| Crystal | Method | Remark | E<sub>th</sub> (thermochemical, 0 K) [eV] |
|---|---|---|---|
| gas-phase dissociative ionization e⁻ + SiHEt3 → SiEt3 + H⁺ + 2 e⁻ | ωB97M-V//ωB97X-D3(BJ) | not checked against measurements | 17.50 |